{"compound": "wurtzite gallium(III) nitride", "space_group": "P6₃mc", "system": "scandium incorporated on the gallium sublattice adjacent to a nitrogen self-interstitial, charge +1, spin 1, about Cs symmetry, nucleus: Ga with 4 N at 1.95 to 1.96 Å, 3.62 Å from the atom with the most spin", "method": "DD-PBE0 on HSE06 geometries", "remark": "the isotropic part lacks core polarization", "⁶⁹Ga isotropic hyperfine coupling [MHz]": -5.75, "Ga-69 dipolar hyperfine constant A_dip (A∥ = A_iso + 2A_dip) [MHz]": 0.43}